First-principles data

| compound | case | functional | remark | Co-Co bond length (min) [Å] | max. Co-Co bond distance [Å] | length of the Co-F bond to the adsorbed species [Å] |
|---|---|---|---|---|---|---|
| Co(0001) (clean surface) | surface Co atom (bonded to 9 Co, and to F of the adsorbate; 0.1 Å above the adsorbate-free surface's top heavy atom; one of 6 alike) beside intact adsorbed WF6, surface coverage 1.19 nm⁻² | r2SCAN+rVV10 | partly dissociated, with a bond stretched by over 18% | 2.43 | 2.52 | 2.13 |